Calculated properties

the dissociation of Si(CH₃)(OC(CH₃)(CHC(CH₃)(O)))* into SiOC(CH₃)(CHC(CH₃)(O))* and CH₃* on the Pt(111) surface was studied in harmonic transition-state theory on rev-vdW-DF2 (remark: this method missed its lab check on barriers; the barrier may be too low, as DFT didn't follow the whole path), where its log10 of the forward rate constant in s⁻¹ (200 °C) equals -1.9, its log10 of the forward rate constant in s⁻¹ (300 °C) equals 0.5, its log10 of the forward rate constant in s⁻¹ (400 °C) equals 2.3 and its log10 of the backward rate constant in s⁻¹ (300 °C, per site at unit coverages) equals 5.4.
Within harmonic transition-state theory on RPBE//rev-vdW-DF2, the step CH₃CH₂I* → C₂H₅* + I* on TMM-precovered Ru(0001) (2.9 TMM/nm²) (1.02 nm² cell, tmm: trimethylenemethane) (remark: the reactant is unbound in this method, so this means little) is found to have a log10 of the forward rate constant in s⁻¹ (200 °C) of -13.4, a log10 of the forward rate constant in s⁻¹ (300 °C) of -9.0 and a log10 of the forward rate constant in s⁻¹ (400 °C) of -5.9.
the surface reaction N₂H₄(ads) → 2 NH₂(ads) on Ir(211) with 1.6 preadsorbed acetylacetonate ligands per nm² (1.82 nm² cell, acac: acetylacetonate) was studied in harmonic transition-state theory on rev-vdW-DF2 (remark: this method missed its lab check on clean surfaces' barriers; the layer rearranges into a higher form than its reference, and a lower one may exist; the layer has a lower arrangement that the search missed; the search may have missed a lower arrangement of the layer), where its log10 of the forward rate constant in s⁻¹ (200 °C) equals 10.7, its log10 of the forward rate constant in s⁻¹ (300 °C) equals 11.2 and its log10 of the forward rate constant in s⁻¹ (400 °C) equals 11.5.
Within harmonic transition-state theory on RPBE//rev-vdW-DF2, the reaction of adsorbed NH₂ with adsorbed O to form adsorbed NH and adsorbed OH on the Al-terminated (100) facet of NiAl is found to have a log10 of the forward rate constant in s⁻¹ (200 °C, per site at unit coverages) of -0.5, a log10 of the forward rate constant in s⁻¹ (300 °C, per site at unit coverages) of 1.9, a log10 of the forward rate constant in s⁻¹ (400 °C, per site at unit coverages) of 3.5 and a log10 of the backward rate constant in s⁻¹ (300 °C, per site at unit coverages) of 8.5.
the reaction MoO2Br2* → MoO2Br* + Br* on Si-terminated Mo3Si(110) precovered with 7.4 Cl per nm² (1.35 nm² cell) was studied in harmonic transition-state theory on rev-vdW-DF2 (remark: this method missed its lab check on clean surfaces' barriers; the layer rearranges into a higher form than its reference, and a lower one may exist; the barrier may be far too high, as the top wasn't joined to the reactant; no saddle, as the path falls straight to the products; may be too fast, as any rise to the separated fragments isn't counted), where its log10 of the forward rate constant in s⁻¹ (200 °C) equals 4.4, its log10 of the forward rate constant in s⁻¹ (300 °C) equals 5.6, its log10 of the forward rate constant in s⁻¹ (400 °C) equals 6.4 and its log10 of the reaction probability per collision from the gas (300 °C, if the layer doesn't block it) equals -1.6.
the reaction Co(tmeda)Cl2* → CoCl2* + tmeda* on Co/Si-terminated CoSi(100) precovered with 5.1 CH3 per nm² (1.56 nm² cell, tmeda: tetramethylethylenediamine) was studied in harmonic transition-state theory on rev-vdW-DF2 (remark: this method missed its lab check on clean surfaces' barriers; no saddle was found on the path; may be too fast, as any rise to the separated fragments isn't counted), where its log10 of the forward rate constant in s⁻¹ (200 °C) equals 11.1, its log10 of the forward rate constant in s⁻¹ (300 °C) equals 11.7, its log10 of the forward rate constant in s⁻¹ (400 °C) equals 12.2 and its log10 of the reaction probability per collision from the gas (300 °C, if the layer doesn't block it) equals 0.0.
Within harmonic transition-state theory on rev-vdW-DF2, the reaction (CH3)3CNH2* → CH3C(CH2)(CH3)NH2* + H* on Rh(111) precovered with 2.5 Me-amd per nm² (1.57 nm² cell, Me-amd: N,N'-dimethylacetamidinate) (remark: this method missed its lab check on clean surfaces' barriers; may be too fast, as any rise to the separated fragments isn't counted) is found to have a log10 of the forward rate constant in s⁻¹ (200 °C) of 6.3, a log10 of the forward rate constant in s⁻¹ (300 °C) of 7.4 and a log10 of the forward rate constant in s⁻¹ (400 °C) of 8.2.
the reaction Pt(CH3)2(CO)2* → Pt(CH3)2(CO)* + CO* on Si-terminated PtSi(011) (axes b < a < c) precovered with 5.7 I per nm² (slab area 1.58 × 10⁻¹⁴ cm² per cell) was studied in harmonic transition-state theory on r2SCAN+rVV10//rev-vdW-DF2 (remark: the same calculation in rev-vdW-DF2 missed its lab check on clean surfaces' barriers; the surface itself rearranges; the barrier may be too high, as the path starts above the reactants' lowest state; no saddle was found on the path; may be too fast, as any rise to the separated fragments isn't counted), where its log10 of the forward rate constant in s⁻¹ (200 °C) equals 4.3, its log10 of the forward rate constant in s⁻¹ (300 °C) equals 6.2 and its log10 of the forward rate constant in s⁻¹ (400 °C) equals 7.5.
the reaction HfF4* → HfF3* + F* on Hf/N-terminated HfN(100) was studied in harmonic transition-state theory on RPBE//rev-vdW-DF2, where its log10 of the forward rate constant in s⁻¹ (200 °C) equals 0.4, its log10 of the forward rate constant in s⁻¹ (300 °C) equals 2.6, its log10 of the forward rate constant in s⁻¹ (400 °C) equals 4.2, its log10 of the backward rate constant in s⁻¹ (300 °C, per site at unit coverages) equals 3.8 and its log10 of the reaction probability per collision from the gas (300 °C) equals 0.0.
Within harmonic transition-state theory on rev-vdW-DF2, the reaction SiHCl3* → SiCl3* + H* on Si-terminated NbSi2(10-12) precovered with 6.5 Br per nm² (1.53 nm² cell) (remark: this method missed its lab check on clean surfaces' barriers; the surface itself rearranges; the barrier may be too high, as the path starts above the reactants' lowest state; the layer rearranges into a higher form than its reference, and a lower one may exist; may be too fast, as any rise to the separated fragments isn't counted) is found to have a log10 of the forward rate constant in s⁻¹ (200 °C) of -1.9, a log10 of the forward rate constant in s⁻¹ (300 °C) of 0.5 and a log10 of the forward rate constant in s⁻¹ (400 °C) of 2.1.
the reaction Zr(N(CH3)2)3(Cp)* → Zr(N(CH3)2)2(Cp)* + N(CH3)2* on Al-terminated D023-ZrAl3(110) was studied in harmonic transition-state theory on rev-vdW-DF2 (remark: this method missed its lab check on barriers), where its log10 of the forward rate constant in s⁻¹ (200 °C) equals 9.8, its log10 of the forward rate constant in s⁻¹ (300 °C) equals 10.1, its log10 of the forward rate constant in s⁻¹ (400 °C) equals 10.3, its log10 of the backward rate constant in s⁻¹ (300 °C, per site at unit coverages) equals -7.2 and its log10 of the reaction probability per collision from the gas (300 °C) equals 0.0.
Within harmonic transition-state theory on optB88-vdW//rev-vdW-DF2, the reaction MoH2Cp2* → MoH2(cyclo[CCHCHCHCH])(Cp)* + H* on Si-terminated tetragonal MoSi2(112) precovered with 4.8 CH3 per nm² (slab area 1.65 × 10⁻¹⁴ cm² per cell) (remark: the same calculation in rev-vdW-DF2 missed its lab check on clean surfaces' barriers; may be too fast, as any rise to the separated fragments isn't counted) is found to have a log10 of the forward rate constant in s⁻¹ (200 °C) of -5.1, a log10 of the forward rate constant in s⁻¹ (300 °C) of -2.2, a log10 of the forward rate constant in s⁻¹ (400 °C) of -0.2 and a log10 of the reaction probability per collision from the gas (300 °C, if the layer doesn't block it) of -14.5.
the reaction MoH2(EtCp)2* → MoH2(EtCp)* + (EtCp)* on Mo(110) precovered with 1.7 (EtCp) per nm² (slab area 1.75 × 10⁻¹⁴ cm² per cell) was studied in harmonic transition-state theory on r2SCAN+rVV10//rev-vdW-DF2 (remark: the same calculation in rev-vdW-DF2 missed its lab check on clean surfaces' barriers; an adsorbate's ring lies on the surface, and has nearly left its metal; only an estimate, as no saddle converged; may be too fast, as any rise to the separated fragments isn't counted), where its log10 of the forward rate constant in s⁻¹ (200 °C) equals 4.2, its log10 of the forward rate constant in s⁻¹ (300 °C) equals 5.7 and its log10 of the forward rate constant in s⁻¹ (400 °C) equals 6.7.
Within harmonic transition-state theory on r2SCAN+rVV10//rev-vdW-DF2, cleavage of the ring–SiH₃ bond in cyclo[C(CH₂CH₃)(SiH₃)CHCHCHCH]*, giving (EtCp)* and SiH₃*, on the (010) face of NiSi terminated by Ni/Si (axes b < a < c) (remark: the same calculation in rev-vdW-DF2 missed its lab check on barriers) is found to have a log10 of the forward rate constant in s⁻¹ (200 °C) of -1.2, a log10 of the forward rate constant in s⁻¹ (300 °C) of 1.4, a log10 of the forward rate constant in s⁻¹ (400 °C) of 3.3 and a log10 of the reaction probability per collision from the gas (300 °C) of 0.0.
the reaction SiCl* + H* → HCl* + Si* on Si-terminated tetragonal WSi2(112) precovered with 14.5 O per nm² (slab area 1.24 × 10⁻¹⁴ cm² per cell) was studied in harmonic transition-state theory on rev-vdW-DF2 (remark: this method missed its lab check on clean surfaces' barriers; the surface itself rearranges; the layer rearranges into a higher form than its reference, and a lower one may exist; the layer rearranges into a lower form than its reference; the layer has a lower arrangement that the search missed; the barrier may be too high, as the path starts above the reactants' lowest state; may include a further rebuilding of the surface; may be too fast, as any rise to the separated fragments isn't counted), where its log10 of the forward rate constant in s⁻¹ (200 °C, per site at unit coverages) equals -13.0, its log10 of the forward rate constant in s⁻¹ (300 °C, per site at unit coverages) equals -8.5 and its log10 of the forward rate constant in s⁻¹ (400 °C, per site at unit coverages) equals -5.3.
the loss of one H atom from adsorbed CH₃CH₂CCHCCHCH to the Co/Si-terminated CoSi₂(110) surface, leaving CH₃CHCCHCCHCH* and H* was studied in harmonic transition-state theory on optB88-vdW//rev-vdW-DF2 (remark: the same calculation in rev-vdW-DF2 missed its lab check on barriers), where its log10 of the forward rate constant in s⁻¹ (200 °C) equals 7.8, its log10 of the forward rate constant in s⁻¹ (300 °C) equals 8.6, its log10 of the forward rate constant in s⁻¹ (400 °C) equals 9.2 and its log10 of the backward rate constant in s⁻¹ (300 °C, per site at unit coverages) equals 9.2.
Within harmonic transition-state theory on RPBE//rev-vdW-DF2, adsorbed CH₃C(CH₃)N → adsorbed CH₃C(CH₂)N + adsorbed H on θ-CuAl₂(101) with Al/Cu termination is found to have a log10 of the forward rate constant in s⁻¹ (200 °C) of 0.9, a log10 of the forward rate constant in s⁻¹ (300 °C) of 2.8, a log10 of the forward rate constant in s⁻¹ (400 °C) of 4.2 and a log10 of the backward rate constant in s⁻¹ (300 °C, per site at unit coverages) of 9.0.
Within harmonic transition-state theory on rev-vdW-DF2, the reaction Sc(Me-amd)2* → Sc(Me-amd)* + Me-amd* on Sc/Si-terminated ScSi(010) (axes c < a < b) (Me-amd: N,N'-dimethylacetamidinate) (remark: this method missed its lab check on barriers; the saddle has no imaginary mode on a rigid slab; the barrier may be too low, as DFT didn't follow the whole path; the saddle is mainly another motion than the bond's breaking) is found to have a log10 of the forward rate constant in s⁻¹ (200 °C) of -14.0, a log10 of the forward rate constant in s⁻¹ (300 °C) of -9.4, a log10 of the forward rate constant in s⁻¹ (400 °C) of -6.1 and a log10 of the backward rate constant in s⁻¹ (300 °C, per site at unit coverages) of 1.2.
Within harmonic transition-state theory on RPBE//rev-vdW-DF2, the reaction Ni(CH2CHCH2)2* → Ni(CH2CHCH2)* + CH2CHCH2* on Ni-terminated δ-Ni2Si(100) (axes b < a < c) precovered with 13.4 Si per nm² (slab area 1.05 × 10⁻¹⁴ cm² per cell) (remark: the surface itself rearranges; may be too fast, as any rise to the separated fragments isn't counted) is found to have a log10 of the forward rate constant in s⁻¹ (200 °C) of 6.4, a log10 of the forward rate constant in s⁻¹ (300 °C) of 7.5, a log10 of the forward rate constant in s⁻¹ (400 °C) of 8.3 and a log10 of the reaction probability per collision from the gas (300 °C) of 0.0.
Within harmonic transition-state theory on r2SCAN+rVV10//rev-vdW-DF2, the reaction ZrCp2Cl2* + SiI3* → ZrCp2Cl* + SiClI3* on Si-terminated ZrSi2(021) (axes c < a < b) (remark: the same calculation in rev-vdW-DF2 missed its lab check on barriers; close to its periodic image, so may depend on the cell's size; only an estimate, as no saddle converged) is found to have a log10 of the forward rate constant in s⁻¹ (200 °C, per site at unit coverages) of -1.6, a log10 of the forward rate constant in s⁻¹ (300 °C, per site at unit coverages) of 1.2, a log10 of the forward rate constant in s⁻¹ (400 °C, per site at unit coverages) of 3.1 and a log10 of the backward rate constant in s⁻¹ (300 °C, per site at unit coverages) of 13.1.
the elementary step CH₃N(CH₃)CH₂CH₂* + * → N(CH₃)₂* + C₂H₄* on Al-terminated Ni₂Al₃(101̄1) was studied in harmonic transition-state theory on optB88-vdW//rev-vdW-DF2 (remark: the same calculation in rev-vdW-DF2 missed its lab check on barriers), where its log10 of the forward rate constant in s⁻¹ (200 °C) equals 3.0, its log10 of the forward rate constant in s⁻¹ (300 °C) equals 5.1, its log10 of the forward rate constant in s⁻¹ (400 °C) equals 6.6 and its log10 of the backward rate constant in s⁻¹ (300 °C, per site at unit coverages) equals -4.5.
the loss of one F atom from adsorbed SiCl₂F₂ to the Si/Ti-terminated Ti₅Si₃(0001) surface, leaving SiCl₂F* and F* was studied in harmonic transition-state theory on optB88-vdW//rev-vdW-DF2 (remark: the same calculation in rev-vdW-DF2 missed its lab check on barriers; the program warned about an electronic state; the barrier may be too low, as DFT didn't follow the whole path; it probably has a faster way to split), where its log10 of the forward rate constant in s⁻¹ (200 °C) equals 10.7, its log10 of the forward rate constant in s⁻¹ (300 °C) equals 11.1, its log10 of the forward rate constant in s⁻¹ (400 °C) equals 11.3, its log10 of the backward rate constant in s⁻¹ (300 °C, per site at unit coverages) equals -1.7 and its log10 of the reaction probability per collision from the gas (300 °C) equals 0.0.
the reaction SiH2Cl2* → SiHCl2* + H* on Si-terminated IrSi(011) (axes b < a < c) precovered with 2.5 CH2CHCH2 per nm² (1.57 nm² cell) was studied in harmonic transition-state theory on optB88-vdW//rev-vdW-DF2 (remark: the same calculation in rev-vdW-DF2 missed its lab check on clean surfaces' barriers), where its log10 of the forward rate constant in s⁻¹ (200 °C) equals 4.0, its log10 of the forward rate constant in s⁻¹ (300 °C) equals 5.3, its log10 of the forward rate constant in s⁻¹ (400 °C) equals 6.3, its log10 of the backward rate constant in s⁻¹ (300 °C, per site at unit coverages) equals -3.9 and its log10 of the reaction probability per collision from the gas (300 °C, if the layer doesn't block it) equals -6.5.
the reaction CH3CH2CH2CH2* → CH3CH2CH2CH* + H* on Si-terminated HfSi(210) (axes b < c < a) was studied in harmonic transition-state theory on optB88-vdW//rev-vdW-DF2 (remark: the same calculation in rev-vdW-DF2 missed its lab check on barriers), where its log10 of the forward rate constant in s⁻¹ (200 °C) equals 5.5, its log10 of the forward rate constant in s⁻¹ (300 °C) equals 6.9, its log10 of the forward rate constant in s⁻¹ (400 °C) equals 7.8 and its log10 of the backward rate constant in s⁻¹ (300 °C, per site at unit coverages) equals 3.1.
Within harmonic transition-state theory on RPBE//rev-vdW-DF2, the TiCl* → Ti* + Cl* elementary step on the (110) facet of Al₃Ti (Al termination, 10.7 C/nm² precoverage) (slab area 1.4 × 10⁻¹⁴ cm² per cell) (remark: the surface itself rearranges; an adsorbed state may be short-lived; the layer has a lower arrangement that the search missed; may include a further rebuilding of the surface) is found to have a log10 of the forward rate constant in s⁻¹ (200 °C) of 10.2, a log10 of the forward rate constant in s⁻¹ (300 °C) of 10.6 and a log10 of the forward rate constant in s⁻¹ (400 °C) of 10.8.
Within harmonic transition-state theory on optB88-vdW//rev-vdW-DF2, the elementary step Al(CH₃)₂F* → Al(CH₃)F* + CH₃* on RuAl(110) with mixed Al/Ru termination (remark: the same calculation in rev-vdW-DF2 missed its lab check on barriers) is found to have a log10 of the forward rate constant in s⁻¹ (200 °C) of 12.2, a log10 of the forward rate constant in s⁻¹ (300 °C) of 12.2, a log10 of the forward rate constant in s⁻¹ (400 °C) of 12.3, a log10 of the backward rate constant in s⁻¹ (300 °C, per site at unit coverages) of 12.0 and a log10 of the reaction probability per collision from the gas (300 °C) of 0.0.
SiHCl₃* → SiCl₃* + H* on Cu(111) was studied in harmonic transition-state theory on optB88-vdW//rev-vdW-DF2 (remark: the same calculation in rev-vdW-DF2 missed its lab check on barriers), where its log10 of the forward rate constant in s⁻¹ (200 °C) equals 8.9, its log10 of the forward rate constant in s⁻¹ (300 °C) equals 9.5, its log10 of the forward rate constant in s⁻¹ (400 °C) equals 10.0, its log10 of the backward rate constant in s⁻¹ (300 °C, per site at unit coverages) equals 5.6 and its log10 of the reaction probability per collision from the gas (300 °C) equals -2.4.